Within r²SCAN+D3(BJ), VPt2S3Se3 (Cm) is found to have a highest spin magnetic moment among all atomic sites of 1.315 μ_B. Within r²SCAN, Ir substituting for Zn in zinc-blende ZnSe (F-43m) (1 in 16) is found to have a unit-cell edge length a of 5.670 angstrom, an avg. dopant–NN distance (4 neighbors) of 2.478 angstrom and a volume change per atom of 0.240 %. Within mTASK, a neutral O vacancy (site 4 of 5) in MgCdZn3O5 (Cm) (30-atom cell) is found to have a calculated largest eigenvalue gap in the neighborhood of the Fermi level of 2.738 eV and a calculated gap between the highest occupied and lowest unoccupied levels of 2.738 eV. the ordered Sn0.5Ge0.25Si0.25 (010) surface (P21/m) (8.6 Å thick hydrogen-passivated film) was studied in LDA, where its electron affinity equals 3.8 eV. A substitutional niobium impurity at the tantalum site (15-fold site) in μ-phase Ni6Ta7 (site fraction 1/28) was studied in r²SCAN, where its unit-cell edge length a equals 4.895 angstrom, its lattice constant c equals 26.79 angstrom, its avg. dopant–NN distance (15 neighbors) equals 2.921 angstrom and its volume change per atom equals 0.031 %. Within OFR2, CoPd4Pt4 (Cm) is found to have a magnetic moment per atom of 0.4 μB per atom. Within GGA-PBEsol, the neutral cadmium self-interstitial in ordered CdS0.25Se0.75 (Pm) (32 atoms/cell) (remark: doubtful) is found to have a net spin magnetic moment per cell of 0.132 μ_B and a highest spin magnetic moment among all atomic sites of 0.035 μ_B. Within PBEsol+DMFT, a substitutional iron impurity at the nickel site (site 1 of 2) in Cl2Ni3O10Se4 (C2/m) (Fe doping level: 16.7%) (remark: not the ground state) is found to have a largest long-lived d-shell local moment in the paramagnetic state of 3.854 μ_B and a highest instantaneous on-site magnetic moment of the d electrons of 3.873 μ_B. CuS2Y (P3m1) was studied in GGA-PBEsol, where its low-frequency dielectric constant equals 15. Within GAM, Rb4TiVF10 (C2/m) (remark: doubtful: it includes the strain energy of another functional's geometry) is found to have a heat of formation of -3.0 eV per atom. the GaTe5Y6 (010) surface (C2/m) (film 6.4 angstroms in thickness) was studied in GGA-PBEsol, where its density of states within about 0.2 eV of the Fermi energy equals 0.546 states/eV per atom. A neutral germanium vacancy in BrCsGeI2 (P1) (30 atoms/cell) was studied in HSE, where its calculated largest eigenvalue gap in the neighborhood of the Fermi level equals 1.245 eV and its calculated gap between the highest occupied and lowest unoccupied levels equals 0.000 eV. Within r²SCAN, the (001) surface of ScNbP (Pnma) (12.3 Å film) (remark: doubtful: it includes the strain energy of another functional's geometry) is found to have a surface energy σ of 1.9 J/m2. Within r²SCAN, a thin film exposing the (110) face of Ta8Zn (~14 Å thick) is found to have a calculated bandgap energy of 0.0 eV. The neutral silicon self-interstitial in CuLa2Si (R3m) (vs. pure elements, 32 atoms/cell) was studied in GGA-PBEsol, where its formation energy E_f equals 0.0 eV. Within r²SCAN, a neutral indium vacancy (next to 6 Ca and 3 Zn) in CaInZn (P31m) (vs. pure elements, 27 atoms/cell) is found to have a formation energy E_f of 0.8 eV.